| Formula | Case | Functional | Remark | Nearest Al distance from the moved O, relaxed geometry [Å] |
|---|---|---|---|---|
| RhAl(110)/Pca2_1-ZrO2(001)/RhAl(110) heterostructure under short-circuit boundary conditions | 8 cation planes thick, CsCl-type RhAl strained to fit the film, abrupt single-domain model, polarization counted from cubic fluorite, polarized from bottom to top, with one O moved from the film's outermost layer into the electrode at the bottom interface, one per 80 Å², neutral cell | r2SCAN+rVV10 | not checked against measurements; the moved atom left the layer that it was put in | 1.81 |